First-principles data

HSE gives the (010) surface of Y4N2Te3 [C2/m] (6.1 Å film) an electron affinity of 3.00 eV.

GGA-PBEsol predicts that Fe6In2B [P-62m] has a density of 8.259 g/cm³, a mean distance to the nearest neighbour of 2.281 Å, a lattice constant a of 6.748 Å, a lattice constant c of 2.934 Å and a mean distance from In to its 9 nearest neighbours of 2.690 Å.